Simulation summary

rock-salt HfN in Fm-3m, (001) surface, 4.5 Å film; PBE; electron work function 2.97 eV; vs experiment: HfN (Fm-3m): work function = 3.7 eV
ZrO2 (zirconium dioxide), slab cut parallel to the (100) plane, about 7 Å thick, with sulfur in place of the outermost oxygen; PBE; theoretical Eg (direct) 1.404 eV
3C-aluminum nitride, N_i× center, 54-atom supercell; PBEsol (remark: doubtful); total magnetization of the cell 1 μ_B
NiCu in C2/m, (001) surface, 8.4 Å film; AM05; electron work function 4.56 eV
HfSnO4 in P2/c; HSE06@PBE; theoretical Eg (direct) 4.926 eV
rhombohedral ordered Sr0.5Ca0.5S0.5Te0.5 in R3m, (11-20)-oriented surface, film 11.0 angstroms in thickness; SevenNet-0 (machine-learned potential); specific surface energy 0.58 J/m^2
beta-cesium chloride, (001)-oriented surface, film 13.8 angstroms in thickness; PBEsol; ionization energy 5.82 eV; vs experiment: CsCl (Pm-3m): ionisation energy = 7.71 eV (photoelectric threshold)
tetragonal ordered Hf0.5Zr0.5Ge0.5Si0.5O4 in I-4; PBE (remark: doubtful); hole conductivity effective mass (directional harmonic mean) 1.545 mₑ